DFT results

Formula & Space group & System & Functional & DOS within ~0.4 eV of EF [states/eV per atom] \\
\hline
MgTiPdIn & P4mm & substitutional germanium impurity at the indium site, substitution level 1/8 & r²SCAN & 0.719 \\
Ba4In2O & P2_1/m & - & r²SCAN & 0.723 \\